Computed values

[r2SCAN] AcHf4N6 (Cmcm), (130) surface: work function = 1.7 eV
[PBEsol] CoSi₄ (314) (I4/mmm), non-spin-polarized: work function = 4.7 eV
[r2SCAN] La4Ir (I41/amd), (001) surface: work function = 2.6 eV
[r²SCAN+rVV10] Sc₃SbTe₂ (011̄5) (R3̄m): work function = 3.0 eV
[r2SCAN] Pt₈Te (112) (I4/mmm): work function = 5.0 eV
[r2SCAN] Mg₂Al₇ (21̄1̄2) (P3̄1m): work function = 3.9 eV
[PBEsol] La₃TeS₂ (101̄2) (P3̄m1): work function = 2.6 eV
[r²SCAN+rVV10] In₂BiSe (110) (P4/mmm): work function = 4.3 eV
[r²SCAN+rVV10] Sc₂Te (301) (Pnma): work function = 3.7 eV
[r2SCAN] Fe₃Al₂Si₄ (113) (Cmcm), non-spin-polarized: work function = 4.6 eV
[r2SCAN] TaRu2 (Pnma), (013) surface: work function = 4.7 eV
[r2SCAN] Zr₃Ti₂Si₃ (0001) (P6₃/mcm): work function = 3.5 eV